{"compound": "VTaO₄", "space_group": "F222", "method": "PET-OMat-S (machine-learned potential)", "remark": "not the ground state", "volume per atom [Å3/atom]": 13}